Computed values

Formula; Space group; Case; Theory; Remark; Isotropic ¹¹⁹Sn hyperfine coupling a [MHz]; Axial ¹¹⁹Sn hyperfine coupling b (A∥ = a + 2b) [MHz]
rutile SnO2; P42/mnm; Ti on Sn's site, charge +1, spin 1/2, about C2v symmetry, nucleus: Sn with 6 O at 2.06 to 2.09 Å, 3.73 Å from the atom with the most spin, mean of 2 alike; HSE06; the isotropic part lacks core polarization; 15.6; -0.42